r2SCAN + T-matrix and Boltzmann transport gives lithium at the silicon position in zincblende SiC (neutral, 3 unpaired electrons, 1e20 defects/cm³) (remark: this method missed its lab check; leaves out scattering by the defect's spin or reorientation; the change in the bonds probably reaches beyond the atoms calculated) an average inverse relaxation time for phonon-defect scattering at 2 THz (force-constant change ΔK only) of 0.43 ns⁻¹, an average inverse relaxation time for phonon-defect scattering at 3 THz (force-constant change ΔK only) of 2.7 ns⁻¹, an average inverse relaxation time for phonon-defect scattering at 4 THz (force-constant change ΔK only) of 19 ns⁻¹, an average inverse relaxation time for phonon-defect scattering at 6 THz (force-constant change ΔK only) of 81 ns⁻¹, an average inverse relaxation time for phonon-defect scattering at 8 THz (force-constant change ΔK only) of 120 ns⁻¹ and an average inverse relaxation time for phonon-defect scattering at 12 THz (force-constant change ΔK only) of 130 ns⁻¹. r2SCAN + T-matrix and Boltzmann transport predicts that C on O's site in rutile SnO2 (P42/mnm) (charge +4, C relaxed off the site, like an interstitial beside a vacancy, no free-carrier scattering, 1e20 defects/cm³) (remark: this method missed its lab check on dopants that give free carriers; the defect's scattering is probably a little low) has an average inverse relaxation time for phonon-defect scattering at 1.5 THz (force-constant change ΔK only) of 41 ns⁻¹, an average inverse relaxation time for phonon-defect scattering at 2 THz (force-constant change ΔK only) of 230 ns⁻¹, an average inverse relaxation time for phonon-defect scattering at 3 THz (force-constant change ΔK only) of 220 ns⁻¹, an average inverse relaxation time for phonon-defect scattering at 4 THz (force-constant change ΔK only) of 170 ns⁻¹, an average inverse relaxation time for phonon-defect scattering at 6 THz (force-constant change ΔK only) of 200 ns⁻¹ and an average inverse relaxation time for phonon-defect scattering at 8 THz (force-constant change ΔK only) of 190 ns⁻¹. HSE06 (partly with r2SCAN force constants) + T-matrix and Boltzmann transport gives W on Ga's site in beta-Ga2O3 (C2/m) (octahedral Ga site, charge +3, no free-carrier scattering, 1e20 defects/cm³) (remark: the same calculation in r2SCAN missed its lab check on dopants that give free carriers; the defect's scattering is probably a little low; the change in the bonds probably reaches beyond the atoms calculated; the longest shear waves are probably too slow) an average inverse relaxation time for phonon-defect scattering at 1 THz (force-constant change ΔK only) of 53 ns⁻¹. HSE06 (partly with r2SCAN force constants) + T-matrix and Boltzmann transport predicts that V on Ga's site in zinc-blende GaAs (F-43m) (neutral, 2 unpaired electrons, 1e20 defects/cm³) (remark: the same calculation in r2SCAN missed its lab check; leaves out scattering by the defect's spin or reorientation; from a small supercell, whose images affect the defect strongly) has an average inverse relaxation time for phonon-defect scattering at 0.5 THz (force-constant change ΔK only) of 0.022 ns⁻¹, an average inverse relaxation time for phonon-defect scattering at 1 THz (force-constant change ΔK only) of 0.44 ns⁻¹, an average inverse relaxation time for phonon-defect scattering at 1.5 THz (force-constant change ΔK only) of 3.2 ns⁻¹, an average inverse relaxation time for phonon-defect scattering at 2 THz (force-constant change ΔK only) of 19 ns⁻¹, an average inverse relaxation time for phonon-defect scattering at 3 THz (force-constant change ΔK only) of 17 ns⁻¹ and an average inverse relaxation time for phonon-defect scattering at 4 THz (force-constant change ΔK only) of 1.7 ns⁻¹. HSE06 (partly with r2SCAN force constants) + T-matrix and Boltzmann transport predicts that Mn on Si's site in beta-Si3N4 (P63/m) (charge -2, 5 unpaired electrons, no free-carrier scattering, 1e20 defects/cm³) (remark: the same calculation in r2SCAN missed its lab check on dopants that give free carriers; the defect's scattering is probably a little low; leaves out scattering by the defect's spin or reorientation; this method makes the pure crystal's conductivity far too high) has an average inverse relaxation time for phonon-defect scattering at 2 THz (force-constant change ΔK only) of 1.2 ns⁻¹, an average inverse relaxation time for phonon-defect scattering at 3 THz (force-constant change ΔK only) of 17 ns⁻¹, an average inverse relaxation time for phonon-defect scattering at 4 THz (force-constant change ΔK only) of 33 ns⁻¹, an average inverse relaxation time for phonon-defect scattering at 6 THz (force-constant change ΔK only) of 250 ns⁻¹, an average inverse relaxation time for phonon-defect scattering at 8 THz (force-constant change ΔK only) of 190 ns⁻¹ and an average inverse relaxation time for phonon-defect scattering at 12 THz (force-constant change ΔK only) of 140 ns⁻¹. r2SCAN + T-matrix and Boltzmann transport predicts that antimony at the magnesium position in MgO (charge +3, no free-carrier scattering, 1e20 defects/cm³) (remark: this method missed its lab check on dopants that give free carriers; the defect's scattering is probably a little low) has an average inverse relaxation time for phonon-defect scattering at 2 THz (force-constant change ΔK only) of 0.60 ns⁻¹, an average inverse relaxation time for phonon-defect scattering at 3 THz (force-constant change ΔK only) of 2.6 ns⁻¹, an average inverse relaxation time for phonon-defect scattering at 4 THz (force-constant change ΔK only) of 6.1 ns⁻¹, an average inverse relaxation time for phonon-defect scattering at 6 THz (force-constant change ΔK only) of 49 ns⁻¹, an average inverse relaxation time for phonon-defect scattering at 8 THz (force-constant change ΔK only) of 140 ns⁻¹ and an average inverse relaxation time for phonon-defect scattering at 12 THz (force-constant change ΔK only) of 230 ns⁻¹. HSE06 (partly with r2SCAN force constants) + T-matrix and Boltzmann transport gives a silicon interstitial defect in AlAs (charge +2, no free-carrier scattering, 1e20 defects/cm³) (remark: the same calculation in r2SCAN missed its lab check on dopants that give free carriers; the defect's scattering is probably a little low) an average inverse relaxation time for phonon-defect scattering at 0.5 THz (force-constant change ΔK only) of 0.040 ns⁻¹, an average inverse relaxation time for phonon-defect scattering at 1 THz (force-constant change ΔK only) of 1.1 ns⁻¹, an average inverse relaxation time for phonon-defect scattering at 1.5 THz (force-constant change ΔK only) of 31 ns⁻¹, an average inverse relaxation time for phonon-defect scattering at 2 THz (force-constant change ΔK only) of 170 ns⁻¹, an average inverse relaxation time for phonon-defect scattering at 3 THz (force-constant change ΔK only) of 86 ns⁻¹ and an average inverse relaxation time for phonon-defect scattering at 4 THz (force-constant change ΔK only) of 75 ns⁻¹. r2SCAN + T-matrix and Boltzmann transport gives silicon at the phosphorus position in InP (charge -1, no free-carrier scattering, 1e20 defects/cm³) (remark: this method missed its lab check on dopants that give free carriers; the defect's scattering is probably a little low; the change in the bonds probably reaches beyond the atoms calculated) an average inverse relaxation time for phonon-defect scattering at 0.5 THz (force-constant change ΔK only) of 0.0043 ns⁻¹, an average inverse relaxation time for phonon-defect scattering at 1 THz (force-constant change ΔK only) of 0.11 ns⁻¹, an average inverse relaxation time for phonon-defect scattering at 1.5 THz (force-constant change ΔK only) of 2.6 ns⁻¹, an average inverse relaxation time for phonon-defect scattering at 2 THz (force-constant change ΔK only) of 21 ns⁻¹ and an average inverse relaxation time for phonon-defect scattering at 3 THz (force-constant change ΔK only) of 18 ns⁻¹. r2SCAN + T-matrix and Boltzmann transport predicts that Ti on Ga's site in wurtzite GaN (P63mc) (charge +1, no free-carrier scattering, 1e20 defects/cm³) (remark: this method missed its lab check on dopants that give free carriers; the defect's scattering is probably a little low) has an average inverse relaxation time for phonon-defect scattering at 1 THz (force-constant change ΔK only) of 0.023 ns⁻¹, an average inverse relaxation time for phonon-defect scattering at 1.5 THz (force-constant change ΔK only) of 0.12 ns⁻¹, an average inverse relaxation time for phonon-defect scattering at 2 THz (force-constant change ΔK only) of 0.35 ns⁻¹, an average inverse relaxation time for phonon-defect scattering at 3 THz (force-constant change ΔK only) of 1.5 ns⁻¹, an average inverse relaxation time for phonon-defect scattering at 4 THz (force-constant change ΔK only) of 4.1 ns⁻¹ and an average inverse relaxation time for phonon-defect scattering at 6 THz (force-constant change ΔK only) of 13 ns⁻¹. HSE06 (partly with r2SCAN force constants) + T-matrix and Boltzmann transport predicts that a substitutional selenium impurity in cubic diamond (C) (charge +2, no free-carrier scattering, 1e20 defects/cm³) (remark: the same calculation in r2SCAN missed its lab check on dopants that give free carriers; from a small supercell, whose images affect the defect strongly) has an average inverse relaxation time for phonon-defect scattering at 4 THz (force-constant change ΔK only) of 0.057 ns⁻¹, an average inverse relaxation time for phonon-defect scattering at 6 THz (force-constant change ΔK only) of 0.31 ns⁻¹, an average inverse relaxation time for phonon-defect scattering at 8 THz (force-constant change ΔK only) of 1.1 ns⁻¹, an average inverse relaxation time for phonon-defect scattering at 12 THz (force-constant change ΔK only) of 7.2 ns⁻¹, an average inverse relaxation time for phonon-defect scattering at 16 THz (force-constant change ΔK only) of 49 ns⁻¹ and an average inverse relaxation time for phonon-defect scattering at 24 THz (force-constant change ΔK only) of 62 ns⁻¹. HSE06 (partly with r2SCAN force constants) + T-matrix and Boltzmann transport gives fluorine at the nitrogen position in zincblende BN (charge +2, no free-carrier scattering, 1e20 defects/cm³) (remark: the same calculation in r2SCAN missed its lab check on dopants that give free carriers; the defect's scattering is probably a little low) an average inverse relaxation time for phonon-defect scattering at 3 THz (force-constant change ΔK only) of 0.85 ns⁻¹, an average inverse relaxation time for phonon-defect scattering at 4 THz (force-constant change ΔK only) of 4.0 ns⁻¹, an average inverse relaxation time for phonon-defect scattering at 6 THz (force-constant change ΔK only) of 300 ns⁻¹, an average inverse relaxation time for phonon-defect scattering at 8 THz (force-constant change ΔK only) of 60 ns⁻¹, an average inverse relaxation time for phonon-defect scattering at 12 THz (force-constant change ΔK only) of 22 ns⁻¹ and an average inverse relaxation time for phonon-defect scattering at 16 THz (force-constant change ΔK only) of 83 ns⁻¹. r2SCAN + T-matrix and Boltzmann transport gives a substitutional cobalt impurity in Si (neutral, 1 unpaired electron, 1e20 defects/cm³) (remark: this method missed its lab check; leaves out scattering by the defect's spin or reorientation; rough, as its electronic state depends on the k-points) an average inverse relaxation time for phonon-defect scattering at 1 THz (force-constant change ΔK only) of 8.8 ns⁻¹, an average inverse relaxation time for phonon-defect scattering at 1.5 THz (force-constant change ΔK only) of 200 ns⁻¹, an average inverse relaxation time for phonon-defect scattering at 2 THz (force-constant change ΔK only) of 620 ns⁻¹, an average inverse relaxation time for phonon-defect scattering at 3 THz (force-constant change ΔK only) of 79 ns⁻¹, an average inverse relaxation time for phonon-defect scattering at 4 THz (force-constant change ΔK only) of 97 ns⁻¹ and an average inverse relaxation time for phonon-defect scattering at 6 THz (force-constant change ΔK only) of 100 ns⁻¹. r2SCAN + T-matrix and Boltzmann transport predicts that nitrogen at the phosphorus position in zincblende BP (neutral, 1e20 defects/cm³) (remark: this method missed its lab check) has an average inverse relaxation time for phonon-defect scattering at 1.5 THz (force-constant change ΔK only) of 0.0028 ns⁻¹, an average inverse relaxation time for phonon-defect scattering at 2 THz (force-constant change ΔK only) of 0.0092 ns⁻¹, an average inverse relaxation time for phonon-defect scattering at 3 THz (force-constant change ΔK only) of 0.053 ns⁻¹, an average inverse relaxation time for phonon-defect scattering at 4 THz (force-constant change ΔK only) of 0.20 ns⁻¹, an average inverse relaxation time for phonon-defect scattering at 6 THz (force-constant change ΔK only) of 1.7 ns⁻¹ and an average inverse relaxation time for phonon-defect scattering at 8 THz (force-constant change ΔK only) of 10 ns⁻¹. HSE06 (partly with r2SCAN force constants) + T-matrix and Boltzmann transport gives a boron interstitial defect in AlN (charge +1, no free-carrier scattering, 1e20 defects/cm³) (remark: the same calculation in r2SCAN missed its lab check on dopants that give free carriers; the defect's scattering is probably a little low) an average inverse relaxation time for phonon-defect scattering at 2 THz (force-constant change ΔK only) of 0.54 ns⁻¹, an average inverse relaxation time for phonon-defect scattering at 3 THz (force-constant change ΔK only) of 3.4 ns⁻¹, an average inverse relaxation time for phonon-defect scattering at 4 THz (force-constant change ΔK only) of 16 ns⁻¹, an average inverse relaxation time for phonon-defect scattering at 6 THz (force-constant change ΔK only) of 210 ns⁻¹, an average inverse relaxation time for phonon-defect scattering at 8 THz (force-constant change ΔK only) of 120 ns⁻¹ and an average inverse relaxation time for phonon-defect scattering at 12 THz (force-constant change ΔK only) of 93 ns⁻¹. HSE06 (partly with r2SCAN force constants) + T-matrix and Boltzmann transport predicts that a silicon interstitial defect in α-Al2O3 (charge +4, no free-carrier scattering, 1e20 defects/cm³) (remark: the same calculation in r2SCAN missed its lab check on dopants that give free carriers; the defect's scattering is probably a little low) has an average inverse relaxation time for phonon-defect scattering at 2 THz (force-constant change ΔK only) of 3.0 ns⁻¹, an average inverse relaxation time for phonon-defect scattering at 3 THz (force-constant change ΔK only) of 15 ns⁻¹, an average inverse relaxation time for phonon-defect scattering at 4 THz (force-constant change ΔK only) of 48 ns⁻¹, an average inverse relaxation time for phonon-defect scattering at 6 THz (force-constant change ΔK only) of 310 ns⁻¹, an average inverse relaxation time for phonon-defect scattering at 8 THz (force-constant change ΔK only) of 260 ns⁻¹ and an average inverse relaxation time for phonon-defect scattering at 12 THz (force-constant change ΔK only) of 290 ns⁻¹. HSE06 (partly with r2SCAN force constants) + T-matrix and Boltzmann transport gives silicon at the arsenic position in InAs (charge -1, no free-carrier scattering, 1e20 defects/cm³) (remark: the same calculation in r2SCAN missed its lab check on dopants that give free carriers; the defect's scattering is probably a little low) an average inverse relaxation time for phonon-defect scattering at 0.5 THz (force-constant change ΔK only) of 0.0040 ns⁻¹, an average inverse relaxation time for phonon-defect scattering at 1 THz (force-constant change ΔK only) of 0.17 ns⁻¹, an average inverse relaxation time for phonon-defect scattering at 1.5 THz (force-constant change ΔK only) of 8.0 ns⁻¹ and an average inverse relaxation time for phonon-defect scattering at 2 THz (force-constant change ΔK only) of 6.4 ns⁻¹.